Simulation summary

trigonal CdZn5Te6 [P3m1] by DFT-PBEsol => lowest optical phonon at the zone centre (negative if imaginary) 23.12 cm⁻¹, mean lattice thermal conductivity at 300 K 6.402 W/(m K), lattice thermal conductivity across the c axis at 300 K 7.163 W/(m K), mean lattice thermal conductivity at 300 K with a single isotope of each element 6.577 W/(m K)
monoclinic SrSnS2 [Pm], on the lattice of SrGeS2 by hybrid DFT (HSE06) => computed smallest direct gap 1.030 eV
rhombohedral InGa2BP4 [R3m] by GW (G₀W₀@r²SCAN) => computed smallest direct gap 0.920 eV
tetragonal SrAgPt2Sn [I-4m2], on the lattice of SrMgPt2Sn by SCAN => computed band gap 0.0 eV
tetragonal W2TaMo3 [P4mm] by EAM (force field) => lowest optical phonon at the zone centre (negative if imaginary) 85.72 cm⁻¹
hexagonal Zr4O2SbS [P-6m2] by DFT (r2SCAN) => density 7.045 g/cm³, mean distance to the nearest neighbour 2.429 Å, lattice constant a 3.468 Å, lattice constant c 12.47 Å, mean distance from the O site to its 6 nearest neighbours 2.303 Å
Be2Mg2STe3 [P-4m2] by DFT-PBEsol => volume 25 Å³/atom
trigonal Pt3Mg2Cu [P-3m1] by hybrid DFT (HSE06) => lowest optical phonon at the zone centre (negative if imaginary) 46.37 cm⁻¹